crystal & space group & case & theory & remark & result \\
\hline
NaLaGa₄S₈ & Fddd & gallium antisite on the lanthanum site (Ga_La), site 8b at 0.12 0.12 0.62 & r²SCAN with HSE06 band edges & further charges may be stable & emission FWHM at 300 K for hole capture in charge state -1 0.47 eV \\
GaAlO₃ & Pna2₁ & magnesium substituting for aluminum (Mg_Al), site 4a at 0.19 0.16 0.41 & r²SCAN with HSE06 band edges & further charges may be stable & PL FWHM (300 K, electron capture, initial charge 0) 0.79 eV \\